Computed values

Q: What does r²SCAN give for rhombohedral ZrSnS2 (R-3m, #166)?
A: The daylight through a 10 nm film is 50 %.

Q: What does r²SCAN + spin-orbit coupling give for FeRhSi (P4/nmm)?
A: The magnetic anisotropy constant is -0.093 MJ/m³ and the magnetic anisotropy energy is -0.022 meV per magnetic atom.

Q: What does r²SCAN + spin-orbit coupling give for tetragonal MnPd7Sb2As2 (I4/mmm, #139)?
A: The magnetic anisotropy constant is -0.10 MJ/m³ and the magnetic anisotropy energy is -0.14 meV per magnetic atom.

Q: What does r²SCAN+rVV10 with HSE06 band edges give for the Sb(01-12)/BiOI monolayer junction (remark: this method failed a lab check: a barrier's change between two contacts, against spectra)?
A: The electron barrier is -0.374 eV.

Q: What does r²SCAN give for rhombohedral FrPoF6 (R-3m, #166)?
A: The magnetic moment is 0.00 μB/atom.

Task: estimate the r²SCAN result for Hf2MnIr (P4/mmm).
Answer: energy above hull 57 meV/atom

Q: What does r²SCAN+rVV10 shifted to the HSE06 gap give for TiTeSe4 (C2/m)?
A: The direct absorption at 589 nm is 33 per μm.

Task: estimate the r²SCAN + spin-orbit coupling result for rhombohedral Ge3As2Te6 (R-3m, #166) (remark: The undoped crystal's own electrons and holes change the coefficient by 10 μV/K or more up to 10¹⁸ per cm³ at 300 K, up to 10¹⁹ at 600 K and up to 10²⁰ at 900 K, and the second set's often at heavier doping and lower temperature too. Those values hang on the gap, and on giving electrons and holes the same relaxation time. r2SCAN usually makes a gap too narrow).
Answer: undoped conductivity over relaxation time (a, 300 K) 0.31 ×10¹⁸ per Ω m s, undoped conductivity over relaxation time (a, 900 K) 11 ×10¹⁸ per Ω m s, undoped conductivity over relaxation time (c, 300 K) 0.050 ×10¹⁸ per Ω m s, undoped conductivity over relaxation time (c, 600 K) 1.2 ×10¹⁸ per Ω m s and undoped conductivity over relaxation time (c, 900 K) 5.0 ×10¹⁸ per Ω m s

Q: What does r²SCAN give for the InGaAs2/a-Ba0.6Al0.4O1.2 interface (remark: a learned potential made the glass; this method failed its lab check)?
A: The insulator density is 4.589 g/cm³ and the insulator's optical permittivity is 3.132.

Q: What does r²SCAN + spin-orbit coupling give for rhombohedral EuZr(BO3)2 (R-3, #148)?
A: The orbital moments (spins along c, Eu) is -0.026 μB and the orbital moments (spins along a, Eu) is -0.032 μB.

Q: What does r²SCAN give for orthorhombic Co2RhIr2 (Cmmm, #65)?
A: The field gradient's asymmetry (Rh) is 0.71.

Q: What does r²SCAN+rVV10 with HSE06 band edges give for P63/mmc MoS2(0001) on Fm-3m PbSe(111) (remark: this method missed its lab check)?
A: The conduction offset (film less substrate) is 0.26 eV.